Calculated properties

formula & space group & case & method & density of states within about 0.2 eV of the Fermi level [states/eV per atom] & spin polarisation near the Fermi level [%] & largest spin moment on one atom [μB] & energy relative to the unstrained cell [meV/atom] & uniaxial stress, positive in tension [GPa] \\
\hline
CoLi$_{2}$GeO$_{4}$ & #10 & -1% uniaxial deformation along [010] & DFT (PBEsol) & 0.359 & -98.27 & 2.471 & 0.787 & -2.885 \\